First-principles data

According to r²SCAN+rVV10, a surface Si atom (bonded to 3 N, and to I of the adsorbate; 0.2 Å below the adsorbate-free surface's top heavy atom) beside reacted SiH2I2 (split into H2ISi (on N and Si) and I (on Si)) on bare β-Si3N4(0001) (coverage 0.67 per nm²) (remark: the surface is metastable, as it has a lower form; other products may be lower) has a length of the shortest silicon–nitrogen bond of 1.73 angstrom, a largest bond length d(Si–N) of 1.78 angstrom and an interatomic distance of the Si-I bond (substrate to adsorbate) of 2.44 angstrom.